Calculated properties

orthorhombic NiCoCr4B4 [Pmmm, orthorhombic], under biaxial strain of -2% in the (100) plane by r2SCAN → longest Co bond length in the first coordination shell 1.987 Å, perpendicular strain ε_⊥ along the (100) normal 1.937 %
orthorhombic Co2MoTi3Si3 [Amm2, orthorhombic], under biaxial strain of -2% in the (001) plane by r2SCAN → longest Co bond length in the first coordination shell 2.414 Å, perpendicular strain ε_⊥ along the (001) normal 1.470 %
orthorhombic PtCo2SiGe [Amm2, orthorhombic], at a pressure of 6 GPa by PBEsol → longest Co bond length in the first coordination shell 2.783 Å, relative change in volume ΔV/V_0 -3.159 %
orthorhombic CoHfSi [Pnma, orthorhombic], under biaxial strain of +2% in the (010) plane by r2SCAN → longest Co bond length in the first coordination shell 2.493 Å, perpendicular strain ε_⊥ along the (010) normal -1.704 %